Simulation summary

Crystal; Symmetry; Case; Theory; Distance from Ta to its farthest first-shell neighbor [Å]; Mean lateral strain ε_lat [%]
LaTaO4; Cmc21; +3% uniaxial strain along [100]; r²SCAN; 2.066; -0.957